TlHF2 (R-3m), +1% uniaxial strain along [0001] by vdW-DF3-opt2 → strain energy 0.070 meV per atom, uniaxial stress σ (positive in tension) 0.139 GPa
FrLiHgS2 (I-4m2), +1.5% shear strain between [110] and [001] by MS-B86bl → strain energy 0.123 meV per atom, shear stress τ 0.119 GPa